Simulation summary

compound, system, functional, mean P–Ga distance (defect P to 3 Ga neighbours) [Å]
alpha-gallium nitride, "pair made of Fe at the Ga position and P at the N position, charge -1, Cs symmetry", PBEsol at r2SCAN's lattice, 2.208